{"compound": "Mg4AgIn5", "space_group": "P4/mmm", "system": "V_Mg (q = 0) (site 1 of 2), relative to the pure elements, supercell of 40 atoms", "method": "r2SCAN meta-GGA", "formation energy [eV]": 0.52}
{"compound": "Ga6AlAs4Sb3", "space_group": "Cm", "system": "V_As (q = 0) (site 1 of 4), relative to the pure elements, supercell of 42 atoms", "method": "r²SCAN+D3(BJ)", "remark": "doubtful: it includes the strain energy of another functional's geometry", "formation energy [eV]": 3.17}
{"compound": "Si4CSn2Ge", "space_group": "Cm", "method": "DFT (PBEsol)", "E_form [eV atom⁻¹]": 0.42}
{"compound": "MgIn8Bi6", "space_group": "R-3", "system": "Pb_Bi, 1 out of 12", "method": "r2SCAN meta-GGA", "density of states N(E) averaged over approximately EF ± 0.4 eV [states/eV per atom]": 0.375}
{"compound": "LaZnPO", "space_group": "P4/nmm", "system": "(101) surface plane, t_film = 3.6 Å", "method": "HSE06 hybrid DFT", "VBM depth below vacuum [eV]": 4.30}
{"compound": "Mn2Cr3FeO8", "space_group": "R-3m", "system": "V_O (q = 0) (next to 3 Cr and 1 Mn), 28-atom supercell", "method": "DFT (PBEsol)", "computed HOMO-LUMO gap [eV]": 0.000}
{"compound": "Y2Co2Ga", "space_group": "P4/mbm", "method": "DFT (PBEsol)", "longitudinal sound velocity vl (polycrystalline) [km/s]": 4.663, "polycrystalline transverse sound velocity [km/s]": 2.411, "Debye temperature ΘD from the average sound velocity [K]": 308.2}
{"compound": "Sc5AuAl4", "space_group": "P4/mmm", "system": "(110) surface plane, t_film = 7.1 Å", "method": "HSE06 hybrid DFT", "computed E_gap [eV]": 0.00}
{"compound": "MnFeZnAl", "space_group": "Pmmm", "method": "r2SCAN meta-GGA", "magnetization M [Bohr magnetons per atom]": 1.37}
{"compound": "KLa2TaO6", "space_group": "R3", "system": "Ti_Ta, 1 out of 4", "method": "DD-r²SCANH", "computed widest band gap in the vicinity of the Fermi level [eV]": 3.713, "computed HOMO-LUMO gap [eV]": 1.897, "net spin magnetic moment per cell [μB]": 1, "maximum atom-resolved spin moment [μB]": 0.312}
{"compound": "HfAuAg", "space_group": "P4/mmm", "system": "(110) surface plane, t_film = 9.9 Å", "method": "r²SCAN+SOC", "remark": "doubtful: it includes the strain energy of another functional's geometry", "surface energy γ [J m⁻²]": 1.28}
{"compound": "Mg2Hg5Te7", "space_group": "Cm", "system": "neutral Te vacancy (site 1 of 7), 42-atom cell", "method": "HSE06 hybrid DFT", "computed widest band gap in the vicinity of the Fermi level [eV]": 0.439, "computed HOMO-LUMO gap [eV]": 0.439}
{"compound": "ordered Cd0.2Zn0.8S0.4Se0.6", "space_group": "Imm2", "system": "(100) surface plane, t_film = 5.9 Å", "method": "HSE06 hybrid DFT", "computed E_gap [eV]": 2.83}
{"compound": "delafossite CuInO2", "space_group": "R-3m", "system": "Ti substituting for Cu, 1 in 7", "method": "DFT (PBEsol)", "remark": "doubtful: the moment doesn't fit the electron count, so bands are partly filled on this k-mesh", "net spin magnetic moment per cell [μB]": 1.889, "maximum atom-resolved spin moment [μB]": 0.895}
{"compound": "SrHN", "space_group": "Cmcm", "system": "(001) surface plane, t_film = 13.6 Å", "method": "r2SCAN meta-GGA", "surface energy γ [J m⁻²]": 0.37}
{"compound": "Zn5S3Se2", "space_group": "Immm", "method": "DFT (PBEsol)", "E_form [eV atom⁻¹]": -0.50}
{"compound": "Ti2Rh", "space_group": "I4/mmm", "system": "Cu_Ti, 1 out of 18", "method": "rMS-RPBEl", "density of states N(E) averaged over approximately EF ± 0.4 eV [states/eV per atom]": 0.764}
{"compound": "ordered Mg0.25Zn0.75O", "space_group": "Cmcm", "method": "HSE06 hybrid DFT", "remark": "doubtful: it includes the strain energy of another functional's geometry", "E_form [eV atom⁻¹]": -1.81}
{"compound": "Sr3PbGe2Se8", "space_group": "C2", "method": "r2SCAN meta-GGA", "mean atomic volume [Å^3/atom]": 29.2}
{"compound": "ordered Al0.25Ga0.75Te0.5S0.25Se0.25", "space_group": "Cm", "method": "PET-OMAD-S+D3(BJ) (machine-learned potential)", "mean atomic volume [Å^3/atom]": 25.0}
{"compound": "RuCo3", "space_group": "P-6m2", "system": "(11-20) surface, 6.4 Å film", "method": "HSE06 hybrid DFT", "computed E_gap [eV]": 0.00}
{"compound": "cubic BaZrO3", "space_group": "Pm-3m", "system": "Ir substituting for Zr, 1 in 8", "method": "DFT-LDA", "remark": "doubtful: it includes the strain energy of another functional's geometry", "substitution energy E_sub [eV]": 8.50}
{"compound": "EuSeO3Cl", "space_group": "Pnma", "method": "v2-sregTM", "density of states N(E) averaged over approximately EF ± 0.4 eV [states/eV per atom]": 0.642, "spin polarization P close to the Fermi level [%]": 97.18, "maximum atom-resolved spin moment [μB]": 5.946}
{"compound": "Ge5Si2C", "space_group": "Cm", "method": "GFN1-xTB (tight binding)", "density of states N(E) averaged over approximately EF ± 0.4 eV [states/eV per atom]": 0.093}
{"compound": "La3CuO6", "space_group": "Cmc21", "system": "neutral O vacancy (site 4 of 4), 40-atom cell", "method": "HSE06 hybrid DFT", "computed HOMO-LUMO gap [eV]": 1.977, "net spin magnetic moment per cell [μB]": 6, "maximum atom-resolved spin moment [μB]": 0.952}
{"compound": "La2Zn2Al3", "space_group": "P2_1/m", "method": "r²SCAN+SOC", "density of states N(E) averaged over approximately EF ± 0.4 eV [states/eV per atom]": 0.504}
{"compound": "CaRhP", "space_group": "P2_13", "system": "(001) surface plane, t_film = 12.3 Å", "method": "r2SCAN meta-GGA", "surface energy γ [J m⁻²]": 1.38}
{"compound": "Zr2PtGa2", "space_group": "P4/mbm", "system": "Zr_Ga (q = 0), relative to the pure elements, supercell of 30 atoms", "method": "r²SCAN+D3(BJ)+SOC", "formation energy [eV]": 2.95}
{"compound": "ZrAu", "space_group": "P4/mmm", "system": "(101) surface plane, t_film = 9.8 Å", "method": "r2SCAN meta-GGA", "density of states N(E) averaged over approximately EF ± 0.2 eV [states/eV per atom]": 1.162}
{"compound": "HfPtPd2", "space_group": "Cmcm", "method": "DFT (PBEsol)", "E_form [eV atom⁻¹]": -0.95}
{"compound": "zircon-type LuVO4", "system": "S_O, 1 out of 24", "method": "HSE06 hybrid DFT", "substitution energy E_sub [eV]": 4.00}
{"compound": "SrLa2RuO6", "space_group": "R-3", "system": "F_O, 1 out of 24", "method": "DFT (PBEsol)", "net spin magnetic moment per cell [μB]": 7, "maximum atom-resolved spin moment [μB]": 1.153}